Computed values

When the aqueous cleavage of the Si-O bond of Si(OSiH3)(OH)2-OSiH3 (a cluster model of SiO2) by H3PO4 (2 further explicit waters, etchant at 1 mol/L, associative path) is calculated with r²SCAN-D4/SMD//B3LYP-D4 (remark: this method missed its lab check; the change with temperature is unreliable), the log10 of the Eyring rate per bond in s⁻¹ (80 °C, 1 mol/L of etchant) is 2.2 and the log10 of the Eyring rate per bond in s⁻¹ (160 °C, 1 mol/L of etchant) is 2.2.
When Sb incorporated on the Ga sublattice (SbGa) in wurtzite gallium mononitride [P6₃mc] (q = +1, spin S = 1/2) is calculated with PBEsol (partly with r²SCAN force constants) + T-matrix (remark: not checked against measurements; the defect's scattering is probably a little low; a charged defect's resonance can depend on the cell's size; leaves out scattering by the defect's spin or reorientation), the lowest resonant phonon-scattering frequency (sharp or broad, from the scattering phase shifts) is 2.3 THz.
When Ge on Si's site next to interstitial Si in diamond cubic Si [Fd-3m] (net spin 0 μB at charge +2 and 1 μB at charge +1) is calculated with r2SCAN meta-GGA (remark: one charge is never the lowest (negative U); this method missed its lab check), the transition level above valence band (+2/+1) is 0.43 eV and the transition level below conduction band (+2/+1) is 0.34 eV.
When a Zn atom (neighbours O at 1.92, 1.96, 1.98 and 2.11 Å; nearest metal Ga at 2.69 Å; 3.39 Å from the defect) at interstitial H (charge +1; as a hydroxyl; nearest metals Ga at 2.5 Å, Zn at 2.6 Å, Ga at 3.2 Å, Zn at 3.3 Å and Ga at 3.3 Å) in amorphous Ga-Zn oxide (Ga:Zn = 2:1) is calculated with LAK on r²SCAN geometries (remark: such values missed their lab check; a learned potential made the glass; includes a lasting rearrangement of the glass), the quadrupole coupling C_Q of ⁶⁷Zn is 19.1 MHz and the field-gradient asymmetry η is 0.69.
We ran rev-vdW-DF2//r²SCAN+rVV10 on the reaction Fe(hfac)3* → Fe vacancy + Fe(hfac)3(g) at a top Fe atom (originally bonded to 5 F) on five-coordinate site of FeF₃(011̄2) (A = 1.33 nm² per surface cell) (remark: not checked against measurements; a state may be metastable; another spin state is close in energy; crowded by its periodic images) and found that its desorption energy of the etch product is 1.81 eV.
We ran LC-ωPBE-D3(BJ)/SMD//B3LYP-D4 on Ge-Si bond oxidation in SiGe (modeled as a Ge(OH)F₂-SiH₃ cluster) by peracetic acid (PAA) in aqueous solution (3 additional explicit water molecules, 1 M etchant, stepwise oxidation) (remark: this method missed its lab check; no saddle was found, so a constrained structure stands in for it) and found that its Gibbs energy of the first transition state relative to the separated reactants (Si-O forms, Ge-Si breaks and 2 H transfers, 25 °C) is 32.0 kJ/mol.
We ran RPBE on rescaled r²SCAN geometries on cleavage through a sheet of Bi on Cu sites in the (111) plane of Cu [Fm-3m] (2.01 Bi per nm² or 1 per 9 primitive cells of the plane, neutral cell, cut between atomic planes 2.06 Å apart) (remark: not checked against measurements) and found that its relaxed work of separation (both faces together) is 1.526 J/m².
We ran RPBE on r²SCAN geometries on Cd on Ni's site in Ni2Al3 [P-3m1] (remark: not checked against measurements) and found that its solution energy (against bulk Cd and bulk Ni) is 2.57 eV.
When N2 adsorbed on Al/Ru-terminated RuAl(110) is calculated with detailed balance with unit sticking on RPBE//rev-vdW-DF2 (remark: the same calculation in rev-vdW-DF2 missed its lab check on binding energies), the log10 of the desorption rate constant in s⁻¹ (200 °C) is 10.3, the log10 of the desorption rate constant in s⁻¹ (300 °C) is 11.1 and the log10 of the desorption rate constant in s⁻¹ (400 °C) is 11.7.
We ran rev-vdW-DF2 on the reaction Co(iPr-dad)2* → Co(CH3CH(CH3)NCHCNCH(CH3)CH3)(iPr-dad)* + H* on Co/Si-terminated CoSi(100) precovered with 5.1 Cl per nm² (1.56 nm² cell, iPr-dad: 1,4-diisopropyl-1,4-diazabutadiene) (remark: this method missed its lab check on clean surfaces' barriers; the barrier may be far too high, as the path may not begin at the reactant's lowest pose; any barrier to entering the layer is left out) and found that its energy of the transition state relative to the gas-phase reactant is -1.15 eV.
When Mn incorporated on the Zr sublattice (MnZr) in monoclinic zirconium(IV) oxide [P2₁/c] (charge -2, spin 5/2, about C1 symmetry, nucleus: O with 2 Zr at 1.98 to 2.01 Å and 1 Mn at 2.24 Å, 2.24 Å from the atom with the most spin) is calculated with HSE06 hybrid DFT, the principal ¹⁷O hyperfine value (smallest in size) is -5.23 MHz, the principal ¹⁷O hyperfine value (middle in size) is -5.48 MHz, the principal ¹⁷O hyperfine value (largest in size) is -9.25 MHz and the core-polarization part of the isotropic ¹⁷O hyperfine coupling is 0.71 MHz.
When a Ga atom (bonded to 4 O; 3.52 Å from the defect) at an O vacancy (charge 0; the missing O was bonded to 1 Ga and 3 Zn; nearest metals Zn at 1.7 Å, Zn at 1.8 Å, Zn at 1.9 Å, Ga at 3.0 Å and Zn at 3.2 Å) in amorphous gallium zinc oxide with an atomic Ga:Zn ratio of 1:2 is calculated with r2SCAN meta-GGA (remark: such values missed their lab check; a learned potential made the glass; includes a lasting rearrangement of the glass), the quadrupole coupling C_Q of ⁷¹Ga is 10.8 MHz and the field-gradient asymmetry η is 0.40.
We ran r2SCAN meta-GGA on an In atom (bonded to 6 O; 3.87 Å from the defect) at an O vacancy (charge +2; the missing O was bonded to 3 In and 1 Ga; nearest metals Ga at 2.3 Å, In at 2.3 Å, In at 2.4 Å, In at 2.7 Å and Ga at 2.9 Å) in amorphous indium gallium oxide with an atomic In:Ga ratio of 1:2 (remark: not checked against measurements; a learned potential made the glass; without the cell's charged background, about 0.2 eV higher per unit of positive charge; with the core hole its sign may differ) and found that its initial-state In 1s binding-energy shift (relative to its element's mean in the defect-free film) is 0.33 eV and its initial-state In 1s binding-energy shift (relative to the same atom without the defect) is 0.14 eV.
We ran r²SCAN+rVV10 on the fluorinated (110) face of rutile-phase GeO₂ with, per square nanometer, 5.6 terminal and 5.6 bridging fluorine atoms and an additional 0.9 adsorbed HF (A = 1.07 nm² per surface cell) (remark: sensitive to the slab's thickness) and found that its highest occupied level of the slab's upper half (relative to vacuum) is -9.94 eV and its lowest unoccupied level of the slab's upper half (relative to vacuum) is -7.15 eV.
We ran HSE06 hybrid DFT on Sr incorporated on the B sublattice (SrB) in cubic boron nitride (BN) [F4̄3m] (remark: this charge state isn't settled) and found that its distance from the Sr atom to its nearest neighbour, N (charge -1) is 2.01 Å and its displacement of the Sr atom from the lattice site (charge -1) is 0.03 Å.
We ran r2SCAN meta-GGA on interstitial Li in amorphous MoN (relaxed from the largest voids, site-averaged) (remark: a learned potential made the glass) and found that its Bader charge of Li (at the easiest hop's saddle) is 0.85 e, its Bader volume of Li (at the easiest hop's saddle) is 2.8 Å³, its magnetic moment of Li (at the easiest hop's saddle) is 0 μB and its distance from Li to its nearest atom (at the easiest hop's saddle) is 1.83 Å.